We ran ωB97M-V/C-PCM//B3LYP-D4 on HF2⁻ attack on a TaO(OH)2-OTaO(OH)2 cluster representing Ta2O5 with Ta–O bond rupture in aqueous medium (6 additional explicit water molecules, 1 M etchant, pathway in which the metal first binds the incoming group) (remark: this method missed its lab check; no saddle was found, so a constrained structure stands in for it; includes the metal's uptake of water; the metal may hold too few waters; forms with a further bridge, which can be much lower, were left out) and found that its ΔG_TS4 relative to the sum of the isolated reactants (Ta-O scission, T = 25 °C) is -146.5 kJ mol⁻¹.
We ran r²SCAN with HSE06 band edges on Pd at an interstitial site in Zn2SnO4 (zinc orthostannate) in P4_122, no. 91 (remark: a lower state may be missing; less sure for a partly filled d or f shell; an unsure finite-size correction; the host's gap may be too narrow) and found that its (4+/3+) charge transition level above the VBM is 0.80 eV, its (4+/3+) charge transition level below the CBM is 2.47 eV, its (3+/2+) charge transition level above the VBM is 1.38 eV and its (3+/2+) charge transition level below the CBM is 1.89 eV.
When W on one Mo site paired with F displaced from the center of a second, vacant Mo site in Mo (molybdenum) in Im-3m, no. 229 (separated by 3.80 Å, their lattice sites by 4.46 Å, 2 host atoms adjacent to both, 5 Mo around F, 108-site supercell) is calculated with r²SCAN (remark: this method missed its lab check on indium's pairs in Cu and Ag; may include binding to the vacancy beside F), the binding energy (positive for attraction) is -0.010 eV.
When an In atom (bonded to 6 O; 3.50 Å from the defect) at an O vacancy (charge +2; the missing O was bonded to 1 In and 2 Ga; nearest metals Ga at 2.1 Å, In at 2.1 Å, Ga at 2.6 Å, Ga at 3.0 Å and In at 3.5 Å) in amorphous In-Ga-Zn oxide (In:Ga:Zn = 1:4:1) is calculated with HSE06 on r²SCAN geometries (remark: such values missed their lab check, which had only other elements; a learned potential made the glass), the ¹¹⁵In NMR quadrupolar coupling parameter C_Q is 182 MHz.